Calculated properties

| Compound | Symmetry | Case | Functional | Remark | Result |
|---|---|---|---|---|---|
| Cs2NaInI4 | P2/m | +3% biaxial strain in the (001) plane | hybrid DFT (HSE06) | - | computed smallest direct gap 3.630 eV |
| Sr6STeSe4 | C2/m | on the lattice of Ba6STeSe4 | DFT-PBEsol | - | lowest optical phonon at the zone centre (negative if imaginary) 53.17 cm⁻¹; mean electronic relative permittivity 5.152; long-wavelength refractive index (mean over directions) 2.270 |
| SnZrGe2O7 | C2 | - | mTASK | doubtful | electron effective mass 1.12 electron masses |
| SrBi2O4 | R-3m | +4.5% uniaxial strain along [11-20] | evGW0@r2SCAN | - | computed band gap 3.12 eV |
| VSeCl | C2/m | - | r2SCAN+D3(BJ) | doubtful: it relaxed to a cell whose proportions differ from the given one's by over 8% | formation energy -1.30 eV per atom |
| TaMoZnPt | Pmmm | - | DFT (r2SCAN) | - | formation energy -0.29 eV per atom |
| Zr2CuAl2 | P4/mbm | - | hybrid DFT (HSE06) | - | computed band gap 0.00 eV |
| SrMgC2O6 | R-3 | - | DFT-PBEsol | doubtful | hole mass (harmonic mean over directions) 3.680 m_e |
| Sc3Ni2Zn | P4/mmm | +2.4% biaxial strain in the (100) plane | AM05 | - | volume 16.6 Å³ per atom |
| BaSrZn2O4 | Pmn21 | - | DFT-PBEsol | - | bulk modulus 103 GPa |
| MgCd2S2Se | I-4m2 | +2.4% biaxial strain in the (001) plane | DFT (r2SCAN) | - | lattice constant a 4.278 Å; lattice constant c 16.88 Å; density 4.218 g/cm³; mean distance to the nearest neighbour 2.533 Å; shortest distance from Mg to its first shell of neighbours 2.472 Å; longest distance from Mg to its first shell of neighbours 2.472 Å |
| Sc2ZrPdPt2 | C2/c | +2% biaxial strain in the (001) plane | MS-PBEl | - | density of states within about 0.4 eV of the Fermi level 0.492 states/eV per atom |
| LiCu2BiS4 | I-42m | - | r2SCAN-L | - | density of states within about 0.2 eV of the Fermi level 0.491 states/eV per atom |
| Sr2SnO2SeS | Cm | -1% biaxial strain in the (100) plane | DFT-PBEsol | - | lowest optical phonon at the zone centre (negative if imaginary) 86.80 cm⁻¹; mean electronic relative permittivity 5.654; long-wavelength refractive index (mean over directions) 2.378 |
| TaPd2 | Cmcm | - | hybrid DFT (HSE06) | doubtful | density of states within about 0.4 eV of the Fermi level 0.331 states/eV per atom; shear modulus (Hill average) 69.44 GPa; Young's modulus (Hill average) 189.1 GPa; highest zone-centre vibration of the computed cell 225.3 cm⁻¹; Poisson's ratio (Hill average) 0.361; longitudinal speed of sound in a polycrystal 4.804 km/s |
| MgZr3 | Cmcm | - | DFT-PBEsol | - | volume 22.1 Å³ per atom |
| In2PSb | R3m | - | MACE-MPA-0 (machine-learned potential) | - | formation energy -0.12 eV per atom |
| CdHg3Se3Te | R3m | - | r2SCAN+SOC | - | formation energy -0.37 eV per atom |
| AlGa2PAs2 | I-4m2 | +3% uniaxial strain along [100] | DFT (r2SCAN) | - | lattice constant c 16.57 Å; density 4.311 g/cm³; mean distance to the nearest neighbour 2.421 Å; shortest distance from P to its first shell of neighbours 2.387 Å; longest distance from P to its first shell of neighbours 2.416 Å; mean transverse strain -0.682 % |
| NbW | Cmme | - | PET-OMat-S (machine-learned potential) | - | energy relative to the Cmmm structure -0.10 meV/atom |
| La6InAgZn4 | I4/mmm | +2.4% uniaxial strain along [001] | HSE12 | - | density of states within about 0.4 eV of the Fermi level 0.751 states/eV per atom |
| Cd4Hg3S6Se | R3m | at 2 GPa | Stillinger-Weber (force field) | - | lowest optical phonon at the zone centre (negative if imaginary) 28.78 cm⁻¹ |
| MgMoIr2 | P4/mmm | - | BLYP | - | density of states within about 0.2 eV of the Fermi level 0.609 states/eV per atom; mean Fermi velocity 5.696 10⁵ m/s |
| AgPtNiZn | I-4m2 | on the lattice of MgPtNiZn | hybrid DFT (HSE06) | - | magnetic moment 0.22 μB per atom |